Calculated properties

ordered Zr0.25Ti0.75Mn2 (P3m1) was studied in GGA-PBEsol, where its net magnetization equals 0.00 Bohr magnetons per atom. Within r²SCAN, rocksalt lanthanum monobismuthide is found to have a net magnetization of 0.00 Bohr magnetons per atom. PdScTe3 (P-31c) was studied in r2SCAN+rVV10, where its net magnetization equals 0.00 Bohr magnetons per atom. SmMnAlGe (Cmcm) was studied in r²SCAN (remark: 4f moments left out), where its net magnetization equals 0.00 Bohr magnetons per atom. AlRuO4 (P21/c) was studied in r²SCAN, where its net magnetization equals 0.00 Bohr magnetons per atom. Within r2SCAN+rVV10, KHf2V3O12 (R-3c) is found to have a net magnetization of 0.00 Bohr magnetons per atom. Cd4AlPTe4 (Cm) was studied in r2SCAN+rVV10, where its net magnetization equals 0.00 Bohr magnetons per atom. Within r2SCAN+U, calcium magnesium dioxide (C2/c) is found to have a net magnetization of 0.00 Bohr magnetons per atom. Within r²SCAN, SrCu2F6 (Fmmm) is found to have a net magnetization of 0.00 Bohr magnetons per atom. Hf4MnCo3 (Im-3m) was studied in r2SCAN+rVV10, where its net magnetization equals 0.29 Bohr magnetons per atom. Within r²SCAN, MgNb (C2/m) is found to have a net magnetization of 0.00 Bohr magnetons per atom. CaMg4Te5 (I4/mmm) was studied in r2SCAN+rVV10, where its net magnetization equals 0.00 Bohr magnetons per atom. WCu3 (P21) was studied in r²SCAN, where its net magnetization equals 0.00 Bohr magnetons per atom. Within r²SCAN, Ir2O3F (P-1) (remark: the magnetic order is undecided) is found to have a net magnetization of 0.00 Bohr magnetons per atom. Within r2SCAN+rVV10, Mg2BiI (I-42d) is found to have a net magnetization of 0.00 Bohr magnetons per atom. Zr4N5 (Cmcm) was studied in r²SCAN, where its net magnetization equals 0.00 Bohr magnetons per atom. Nb4Si (P4/nbm) was studied in GGA-PBEsol, where its net magnetization equals 0.00 Bohr magnetons per atom. Within r²SCAN, Mn5TeCl9 (P21212) is found to have a net magnetization of 0.00 Bohr magnetons per atom. Zr5B4 (Pnma) was studied in r²SCAN, where its net magnetization equals 0.00 Bohr magnetons per atom. Within r2SCAN+rVV10, NaLi3Sr2S4 (P4/nmm) is found to have a net magnetization of 0.00 Bohr magnetons per atom. FeCoAl2 (P4/mmm) was studied in r²SCAN, where its net magnetization equals 0.00 Bohr magnetons per atom. Mn3AlAs3 (C2221) was studied in r2SCAN+rVV10, where its net magnetization equals 0.00 Bohr magnetons per atom. Within r²SCAN, Sr6CoRuSi (P-1) is found to have a net magnetization of 0.00 Bohr magnetons per atom. Nd2Zr3N3 (C2/m) was studied in r²SCAN (remark: 4f moments left out), where its net magnetization equals 0.00 Bohr magnetons per atom.